DFT (PBE) gives tetragonal Al₂PAs (space group P-4m2, #115) (+1.2% (001) biaxial strain) a total (electronic + ionic) dielectric constant of 11.1.
DFT (PBEsol) predicts that GeSiC2 (space group P3m1) (+1% biaxial strain in the (0001) plane) has a total (electronic + ionic) dielectric constant of 10.9.